{"formula": "Sn at the Σ3 (112) coherent twin (symmetric tilt about [1-10]) in bcc W", "case": "with 1.36 solute atoms per square nanometre", "xc": "RPBE", "remark": "the same calculation in r2SCAN missed its lab check", "energy change on moving the solute from its most stable bulk W site to the most stable segregation site (negative if bound) [eV]": -0.42}